When [Cu(P2O7)(H2O)4]2- (solvent: water) (octahedral, doublet, ligand bound by 2 phosphoryl O; ligand, in any protonation state: pyrophosphate) is calculated with ωB97M-V/SMD//B3LYP-D4 with no outer waters, the Wiberg bond order from Cu to the ligand's phosphoryl O is 0.25, the lowest Cu–OH2 Wiberg bond index is 0.05 and the highest Wiberg bond index (WBI) between Cu and a coordinated water molecule is 0.15.